UPt2Si2 (Fmmm, No. 69), niobium atom occupying a uranium lattice site (NbU), sublattice concentration 1/6 / DFT (PBEsol) / lattice constant a: 5.518 Å / lattice constant b: 5.809 Å / lattice constant c: 10.20 Å / mean distance from the doped site to its 16 nearest neighbours: 3.121 Å / change in volume per atom: -0.946 %
V7Ir (I4/mmm, No. 139) / DFT (r2SCAN) / lattice constant a: 4.209 Å / lattice constant c: 11.93 Å
Nb3WV2C6 (Pm, No. 6) / DFT (PBEsol) / density of states within about 0.4 eV of the Fermi level: 0.444 states/eV per atom
TiTaFeCo(110) surface (F-43m, No. 216), 4.2 Å slab / DFT (PBEsol) / net moment: 0.00 μB/atom
Hf6In5Sb(010) surface (Cmmm, No. 65), 13.2 Å slab / mBEEF (remark: doubtful: it includes the strain energy of another functional's geometry) / surface energy: 1.32 J/m2
Au4In5Sn3 (Fmm2, No. 42), neutral indium monovacancy (VIn) (site 1 of 3), 24 atoms per supercell, pure elements as reference / DFT (PBEsol) / defect formation energy: 0.85 eV
ZrPt2S2Se4 (Cm, No. 8) / PET-MAD-S 1.6+D3(BJ) (machine-learned potential) / lowest optical phonon at the zone centre (negative if imaginary): 24.68 cm⁻¹
ZrNb3V8 (P3m1), neutral Nb vacancy (next to 3 Nb, 12 V and 1 Zr), 36-atom cell / DFT (r2SCAN) / density of states within about 0.4 eV of the Fermi level: 1.203 states/eV per atom